DFT results

Within RPBE ΔSCF on r2SCAN+rVV10 geometries, a surface Ta atom (bonded to 5 N, and to I of the adsorbate; 0.6 Å below the adsorbate-free surface's top heavy atom; one of 2 alike) beside reacted SiH2I2 (split into H2ISi (on Ta) and I (on Ta)) on bare, distorted (100) surface of cubic TaN (surface coverage 0.65 nm⁻²) (remark: its lab check passed, but had no case like this; the thin slab distorts; the surface is metastable, as it has a lower form; the slab is probably too thin, so it may be 0.4 eV off; other products may be lower) is found to have a core-level Ta 4f7/2 binding-energy shift (relative to the substrate's own line) of -0.17 eV.